Calculated properties

An O atom (bonded to 3 In and 1 Ga; 3.86 Å from the defect) at an O vacancy (charge +2; the missing O was bonded to 1 In and 3 Zn; nearest metals Zn at 2.0 Å, In at 2.2 Å, Zn at 2.4 Å, Zn at 2.7 Å and Zn at 3.3 Å) in amorphous InGaZnO4 (a-InGaZnO4) was studied in r²SCAN (remark: such values missed their lab check; a learned potential made the glass; includes a lasting rearrangement of the glass), where its quadrupole coupling C_Q of ¹⁷O equals 2.04 MHz and its field-gradient asymmetry η equals 0.84.